With DD-PBE0 on HSE06 geometries, we obtain for the Nb$_{Hf}$–C$_{O}$ pair in m-hafnium oxide (charge 0, spin 1/2, on the O site with 4 Hf at a mean 2.20 Å, about C1 symmetry, nucleus: O with 3 Hf at 2.04 to 2.15 Å, 2.9 Å from the atom with the most spin) (remark: this charge is never the stable one) a Fermi contact hyperfine coupling a$_{iso}$ of ¹⁷O of -8.05 MHz, an anisotropic ¹⁷O hyperfine coupling constant b (A∥ = a + 2b) of -4.06 MHz, a ¹⁷O quadrupole coupling constant of -0.65 MHz and an integrated spin magnetization in the atom's Voronoi volume of 0.027 electrons.